r2SCAN predicts that a (100)-oriented surface of tetragonal NaCd<sub>2</sub>InS<sub>4</sub> (space group I-42m, #121) (12.1 Å thick layer) has an E<sub>surf</sub> of 0.6 J m-2.